First-principles data

LAK on r²SCAN geometries gives an O atom (bonded to 2 Ga and 1 Zn; 3.47 Å from the defect) at interstitial H (charge -1; as H on metal; nearest metals Zn at 1.7 Å, Ga at 1.7 Å, Ga at 3.1 Å, In at 3.4 Å and In at 3.4 Å) in amorphous InGaZnO4 (remark: such values missed their lab check; a learned potential made the glass; usually not the lowest form at this charge; includes a lasting rearrangement of the glass) a quadrupole coupling C_Q of ¹⁷O of 4.41 MHz.